Task: estimate the rev-vdW-DF2 result for the band of the antisymmetric C-H stretch of CH3 bonded to Si (2 modes per cell) at the reacting site before the step SiH2CH3* → SiH* + CH4(g) (at two bonded surface atoms (Si-SiH2CH3 and Si-H)) on H-terminated Si(110) (apart from the reaction site) (1.3 nm² cell) (remark: not checked against measurements).
Answer: infrared intensity (per cell, field normal to the surface) 1.8 km/mol